DFT results

## IrCoAl2 (P4/mmm), neutral Ir_Co center, vs. pure elements, 32 atoms/cell
DFT-PBEsol results
formation energy: -0.58 eV

## ZrSb, (001)-oriented film, thickness ~8 Å, Pb replacing the outermost Sb atoms
DFT-PBEsol results
mean distance to the nearest neighbour: 2.906 Å
height between the outermost atoms: 7.009 Å
distance from a replaced site to the nearest atom of the rest of the film: 2.960 Å

## RhSn (P213), (001) face, 10.2 Å thick film
optB88-vdW results
work function: 4.62 eV

## Ga2TeSe (P3m1), sheet, 3 layers
PBEsol+D3(BJ) results
remark: doubtful
electron affinity: 4.58 eV

## TaS2 (tantalum(IV) sulfide) (R-3m), ultrathin sheet, 4-layer
PBE+D3(BJ) results
theoretical band gap: 0.00 eV

## WMoN2 (P3m1)
DFT-PBEsol results
density of states within about 0.4 eV of the Fermi level: 0.660 states/eV per atom

## α-titanium, (0001) face, 4.6 Å thick film
MEAM (force field) results
surface energy: 2.03 J/m²
experimental value: Ti (P63/mmc): mean surface energy = 1.7 J/m²

## WSSe (P-3m1), Cl_S center, site fraction 1/8
DFT-PBE results
remark: doubtful
net spin moment of the cell: 0.164 μB
largest spin moment on one atom: 0.047 μB